First-principles data

Formula; Symmetry; Theory; Cell volume per atom [Å³/atom]
Al₅Cu₄Ni; P4/mmm; DFT (PBEsol); 12.6
Al₃NiTa₂; R3̄m; mBEEF; 14.3
PbPtZr; F4̄3m; DFT-LDA; 21.5
GaAl3N4; P-4m2; PET-OMAD-S+D3(BJ) (machine-learned potential); 10.5